Calculated properties

HSE06-D3(BJ)//r2SCAN+rVV10 gives the etch step (*F)2GaF2 → the surface without it + GaF3(g) (GaF3 leaving; once the site has reacted with 3 F2) on bare GaSb(110) (1.58 nm² cell) (remark: not checked against measurements; other bonds change too; the products lie above the transition state; the saddle covers only part of the step) an overall barrier height with desorption, max(Ej − Ei) for state j after state i of 1.78 eV.

HSE06 predicts that Zn substituting for Al near the a-Al2O3/a-InGa3Zn2O8 interface (0.2 Å into the amorphous Al2O3 from interface 2, at a site bonded to 4 O) (remark: one site in one model) has a net spin moment of the cell at charge +1 of 0.00 μ_B, a shortest bond length of the Zn atom, to O, charge state +1 of 1.859 Å and an IAO partial charge on Zn (charge state +1) of 1.51 e.

r2SCAN with HSE06 band edges predicts that an Al-on-Sc substitution in cubic scandium sesquioxide (on the 8a site with 6 O neighbours at a mean 2.12 Å, in the growth that favours it most, with chemical potentials relative to the elements of -6.63 eV for Al and -8.01 eV for Sc) (remark: not checked against measurements) has a formation energy (charge +2, Fermi level at VBM) of -0.28 eV.

ωB97M-V//ωB97X-D3(BJ) gives an intermediate of the gas-phase ligand exchange Mo((CH3)3CN)2(N(CH3)2)2 + AlH3 → MoH((CH3)3CN)2(N(CH3)2) + AlH2(N(CH3)2) (singlet, with both the old and the new bonds) (remark: not checked against measurements) a H − H(separated reactants) at 298 K of -142.6 kJ/mol.

PBEsol ΔSCF on HSE06 geometries predicts that an N atom (bonded to 1 H at 1.02 Å, 1 Al at 1.92 Å and 2 Ga at 1.94 to 1.97 Å; 3.6 Å from the defect's centre; 0.9 Å into the Al0.25Ga0.75N from the interface at the N face (000-1) of Al0.25Ga0.75N) at an N vacancy (charge +3; 2.3 Å into the amorphous Si3N4 from the interface at the N face (000-1) of Al0.25Ga0.75N) in a stack of Si3N4/Al0.25Ga0.75N system (polar Al0.25Ga0.75N orientations) (remark: atoms' shifts narrowly missed their lab check; one small model of the interface; includes a wider rearrangement of the stack; atoms move off their sites; the defect has rebonded away from its first site; a lower structure may be missing) has a final-state component of the N 1s CLS vs. the same atom in the defect-free cell of 0.01 eV.

RPBE//r2SCAN+rVV10 gives the reaction H(g) + Cl* → HCl(g) (abstraction by a radical) at a surface C atom on diamond(001)-2×1 with the rest of the surface covered by H (a neighbouring C bears H, 1.01 nm² cell) (remark: not checked against measurements) an adsorption energy prior to reaction, negative for binding of 0.08 eV, an energy of the separated products relative to the separated reactants of -1.09 eV, a product-complex energy relative to the separated reactants (products adsorbed, not yet desorbed) of -1.02 eV and a desorption energy of the gas-phase product of -0.08 eV.

r2SCAN with semicore states predicts that a Zn atom (bonded to 4 O at 1.96 to 2.09 Å) in amorphous gallium-zinc oxide (1:1 Ga:Zn) (defect-free, quenched sample 4) (remark: such values missed their lab check; a learned potential made the glass) has a ⁶⁷Zn NMR quadrupolar coupling parameter C_Q of 13.3 MHz.

r2SCAN with a full core hole gives an O atom (of a hydroxyl; neighbours Zn at 1.97 Å (which has 5 O), Zn at 2.03 Å (5 O), Zn at 2.10 Å (5 O); H at 0.969 Å; 0.97 Å from the defect) at interstitial H (charge +1; as a hydroxyl; nearest metals Zn at 2.4 Å, Zn at 2.5 Å, Zn at 2.6 Å, Zn at 2.6 Å and Zn at 2.7 Å) in amorphous indium-zinc oxide (1:5 In:Zn) (remark: such values missed their lab check; a learned potential made the glass; includes a lasting rearrangement of the glass) an O K-edge NEXAFS onset shift referenced to the same atom without the defect of 1.28 eV and an O K-edge XAS spectral centroid relative to that of the same atom in the absence of the defect of 1.27 eV.

PBEsol on r2SCAN geometries predicts that Be on W's site in amorphous WSi2 (mean over sites) (remark: not checked against measurements; a learned potential made the glass; some hops differ from the host atom's; only 2 sites gave a value; sites were chosen for an easy hop of the host's atom) has a binding energy of the solute–V_W pair at neighbouring sites (positive = bound) of 0.01 eV and an activation energy of the vacancy hop relative to that of W itself (difference in barriers minus vacancy binding) of -1.15 eV.

rev-vdW-DF2 gives the band of the bend of OH bonded to three Al (the higher in wavenumber of 2 such; one mode per cell) at the reacting site after the step O-SiMe3* + AlMe3 → O-AlMe2* + SiMe4 (earlier: SiMe3(NMe2) binds at O-H and loses NMe2 as HNMe2) on hydroxylated α-Al2O3(0001) surface with 15.3 bridging OH groups per nm² (1.4 nm² cell) (remark: not checked against measurements; the product may have lower forms) a surface-normal component of the infrared intensity per cell of 27 km/mol.

ωB97M-V//r2SCAN+rVV10 predicts that the reaction Mg(NH2)2* → Mg vacancy + Mg(NH2)2(g) at a top Mg atom (originally bonded to 5 F) on (110) surface of MgF2 (1.58 nm² cell) (remark: not checked against measurements; a state may be metastable) has an etch product desorption energy of 5.00 eV.

r²SCAN predicts that interfacial diffusion of N at the Cu(111)/TaN(0001) coincidence interface with Ta-terminated WC-type TaN (matched at 4:3 surface cells, rotated by 30°, TaN strained by -0.6% and -0.6%) (remark: this method missed its lab check; an idealized interface) has a Q along [-101] (formation + migration) of 0.80 eV, a Q along [1-21] (formation + migration) of 0.80 eV, an activation energy in the easiest direction minus the bulk value of -0.28 eV and a lowest grain-boundary diffusion activation energy relative to bulk, including the segregation energy of -3.05 eV.

r2SCAN ΔSCF on r2SCAN+rVV10 geometries gives a surface Zn atom (bonded to 3 S, and to Cl of the adsorbate; 2.1 Å below the adsorbate-free surface's top heavy atom) beside reacted HfCl4 (turned into Cl4H2HfS (with H2S from the slab, on S and Zn)) on zinc-blende ZnS(110), with one H2S for each top Zn, a third of them split into SH and H (coverage 0.82 per nm²) (remark: its lab check passed, but had no case like this; the surface is metastable, as it has a lower form; its calibration, in a metal, may not carry over; other products may be lower) a Zn 2p3/2 core-level binding energy (CLBE, from the surface's pre-adsorption vacuum level, aligned to one measured peak) of 1026.62 eV.

r²SCAN gives a Ga atom (neighbours O at 1.79, 1.81 and 1.86 Å; H at 1.71 Å; nearest metal Zn at 3.05 Å; 1.71 Å from the defect) at an O vacancy holding one H (charge +1; as H on metal; the missing O was bonded to 1 In, 1 Ga and 1 Zn; nearest metals Ga at 1.9 Å, In at 2.1 Å, Zn at 2.2 Å, Ga at 3.5 Å and Zn at 3.6 Å) in amorphous multicomponent oxide with In, Ga and Zn cations in a mole ratio of 1:4:1 (remark: not checked against measurements; a learned potential made the glass; without the cell's charged background, about 0.2 eV higher per unit of positive charge; with the core hole its sign may differ) a Ga 1s XPS binding energy shift (initial-state approximation) referenced to the mean of all Ga sites in the defect-free film of 0.28 eV and an initial-state gallium 1s core-electron binding energy minus that of the same atom without the defect of 0.81 eV.

r²SCAN predicts that O_i in amorphous InGaZnO4 with a low mass density of 4.75 g/cm³ (at a site where it rests at charge 0 as a peroxide ion, with O bonded to In at 2.17 Å, In at 2.25 Å, and O bonded to Zn at 2.09 Å, In at 2.16 Å) (remark: a learned potential made the glass; not checked against measurements, and a related check on crystals missed; a single hole may be bound too weakly; one site in one model; includes a lasting rearrangement of the glass) has a trap depth Ec − Et (−/2−) of 1.17 eV and a trap level Et − Ev (−/2−) of 0.44 eV.

RPBE//rev-vdW-DF2 predicts that Rh(acac)3* ⟶ Rh(acac)2* + acac* over Rh(111) at an acac precoverage of 1.3 nm⁻² (1.57 nm² cell, acac: acetylacetonate) (remark: DFT didn't follow the whole path; the clean surface's value is doubtful; further bonds break past the saddle) has a ΔΔE_TS (covered − clean, each vs. gas phase) of 1.77 eV.

PBE0-D3(BJ)/SMD//B3LYP-D4 predicts that the cleavage of the Sc–N bond by H3PO4 in water for the ScCl2(H2O)-NHSc(OH)2(H2O) cluster model of ScN (3 further explicit waters, etchant at 1 mol/L, a path on which the metal first binds the new group) (remark: this method missed its lab check; rough, as its top isn't a saddle; the metal has fewer neighbors than in many solids, so may react far more easily than its film; the metal may hold too few waters; ωB97M-V's barriers on metals are below measured ones; forms with a further bridge, which can be much lower, were left out) has an activation free energy at 25 °C (largest rise from the reactants or any earlier minimum, on or off the pathway) of 73.3 kJ/mol and a log10(k_Eyring/s⁻¹) per bond at 25 °C with 1 mol/L etchant of -0.1.

r²SCAN gives vacancy-mediated migration of Sb in gold dialuminide (AuAl2) [Fm-3m] (on Al's site, paired with a vacancy of Al) a QTAIM (Bader) net atomic charge of Sb at the saddle point of 0.12 e, a magnetic moment of Sb at the transition state of 0 μ_B, a transition-state relaxation volume of 8.9 Å3, a closest Sb-Au contact in the saddle-point configuration of 2.61 Å and a closest Sb-Al contact in the saddle-point configuration of 3.03 Å.

HSE06 predicts that a Ta interstitial defect in ordered Ga0.5Al0.5Sb [P-4m2] (an ordered alloy) (remark: a lower state may be missing; spin-orbit coupling matters here, and is left out; less sure for a partly filled d or f shell; this method missed its lab check) has a trap level Et − Ev (2+/+) of 0.49 eV, a trap depth Ec − Et (2+/+) of 0.60 eV, a trap level Et − Ev (+/0) of 0.83 eV and a trap depth Ec − Et (+/0) of 0.27 eV.

optB88-vdW//rev-vdW-DF2 predicts that the elementary step CH3OH* → CH2OH* + H* over Mo(321) in the presence of 1.2 adsorbed PhEt molecules per nm² (1.67 nm² cell, PhEt: ethylbenzene) (remark: the same calculation in rev-vdW-DF2 missed its lab check on clean surfaces' barriers) has a forward activation barrier from the adsorbed reactant of 0.72 eV and an Ea of the reverse step, with the products adsorbed apart as the reference of 1.34 eV.

r2SCAN+rVV10 gives zinc blende AlN co-doped with 6.25% Mg and 2.08% W on the cation sites (stress-free, one quasi-random Al44Mg3WN48 cell) an effective coordination number (ECN) of N of 3.9 and a mean bond distance of N to its bonded neighbours of 1.898 Å.

rev-vdW-DF2 predicts that the band of the Ge-Si stretch of SiH3 bonded to Ge (one mode per cell) at the reacting site after the step Si2H6(g) → SiH3* + SiH3* (at two bonded surface atoms (bare Si and bare Ge)) on Si(110) covered with hydrogen except at the reacting site (1.3 nm² cell) (remark: not checked against measurements; the product may have lower forms; less sure, as it couples to atoms that were held) has a surface-normal component of the infrared intensity per cell of 0.0 km/mol.

r2SCAN+rVV10 gives Ca-doped wurtzite ZnO with Ca on 25% of cation sites ((0001) film at +2% biaxial strain, one quasi-random Zn36Ca12O48 cell, lowest unconstrained path found for polarization reversal in 48 formula units) a V‡ per cation site of 25.79 Å3, a c/a ratio at the saddle point of 1.466 and a computed bandgap (at the transition state) of 1.91 eV.

LAK on r2SCAN geometries gives a Zn atom (bonded to 4 O at 1.95 to 2.03 Å) (the lower in coupling of 2 such) in amorphous indium-zinc oxide (1:2 In:Zn) (defect-free, quenched sample 3) (remark: such values missed their lab check; a learned potential made the glass) a ⁶⁷Zn NMR quadrupolar coupling parameter C_Q of 15.1 MHz.

r2SCAN+rVV10 predicts that a 6-layer WSe2 film with stacking AbA BcB CaC BcB AbA BcB, lettered from the bottom (sites lettered from the bottom, anions in capitals) (remark: not checked against measurements) has an Ev(Γ) vs. top-surface vacuum level of -5.040 eV, a contribution of layer 1 from the bottom to the valence band maximum of 3 %, a contribution of layer 2 from the bottom to the valence band maximum of 21 %, a contribution of layer 3 from the bottom to the valence band maximum of 40 %, a contribution of layer 4 from the bottom to the valence band maximum of 26 % and a contribution of layer 5 from the bottom to the valence band maximum of 8 %.

DD-PBE0 on HSE06 geometries predicts that Ca on Ga's site next to Hf on Ga's site in beta-Ga2O3 [C2/m] (charge +1, spin 1/2, on the Ga site with 6 O at a mean 2.00 Å and the Ga site with 6 O at a mean 2.00 Å, about C1 symmetry, nucleus: Ga with 4 O at 1.80 to 1.91 Å, 1.91 Å from the atom with the most spin) has an e²qQ/h for ⁶⁹Ga of 37.5 MHz and a spin-up minus spin-down electron count in the atom's Voronoi cell of -0.005 electrons.

rev-vdW-DF2 gives the band of the antisymmetric C-H stretch of CH3 bonded to N (the higher in wavenumber of 2 such; 9 modes per cell) at the reacting site after the step Zn-O-H* + Hf(NMe2)4 → Zn-O-Hf(NMe2)3* + HNMe2 (earlier: ZnMe2 binds at O-H and loses Me as CH4, then H2O replaces the grafted group's Me with OH, releasing CH4) on (101) surface of α-cristobalite SiO2 with 4.9 Q³ silanols/nm² (1.6 nm² cell) (remark: the product may have lower forms) a mean bond length ⟨r⟩ of the stretching bonds of 1.105 Å.

HSE06 predicts that a Sc-on-Hf substitution neighboring a W-on-Hf substitution in m-hafnium(IV) oxide (charge 0, spin 1/2, about C1 symmetry) has a N↑ − N↓ summed over all Hf atoms of 0.03 electrons, a N↑ − N↓ summed over all O atoms of 0.21 electrons, a N↑ − N↓ summed over all Sc atoms of 0.00 electrons and a N↑ − N↓ summed over all W atoms of 0.76 electrons.

HISS predicts that H interstitial in an amorphous Sn-Zn mixed oxide (Sn:Zn = 1:2 by moles of metal) (154-atom sample no. 2) (remark: a learned potential made the glass; the activation energy is too high, to judge by measurements on In-Ga-Zn oxides) has a percolation barrier for migration, referenced to the deepest site, charge +1 of 1.79 eV.

r2SCAN+rVV10 gives polar orthorhombic (Pca21) ZrO2 with Mg on 6.25% of the cation sites and Ta on 12.5% of the cation sites (stress-free, one quasi-random Zr26Ta4Mg2O64 cell, uniform polarization reversal through the tetragonal structure) a V‡ per cation site of 33.60 Å3 and a computed bandgap (at the transition state) of 4.12 eV.

r²SCAN predicts that a Zn atom (bonded to 4 O; 3.20 Å from the defect) at an O vacancy with one H 2.8 Å away (charge -1; as H on metal; the missing O was bonded to 3 In; the metals nearest to the vacant site are In at 1.4 Å, Zn at 2.0 Å, Zn at 2.4 Å, In at 2.5 Å and Zn at 3.2 Å) in amorphous indium-zinc oxide (2:1 In:Zn) (remark: such values missed their lab check; a learned potential made the glass; the structure isn't a minimum in HSE06; it may ionize in a larger cell; metals trap two of the electrons, and in HSE06 such forms are almost never as stable as charge +1) has a ⁶⁷Zn NMR quadrupolar coupling parameter C_Q of 13.7 MHz and an electric-field-gradient (EFG) asymmetry η of 0.68.

r2SCAN on HSE06 geometries gives Sc on Mg's site next to a vacancy of Mg in MgO [Fm-3m] (charge 0, spin 1/2, about Cs symmetry, nucleus: O with 6 Mg at 2.08 to 2.15 Å, 2.94 Å from the atom with the most spin) (remark: HSE06, which gave the structure, may spread the hole too far) a nuclear quadrupole coupling constant of ¹⁷O of -0.61 MHz and a spin-up minus spin-down electron count in the atom's Voronoi cell of 0.028 electrons.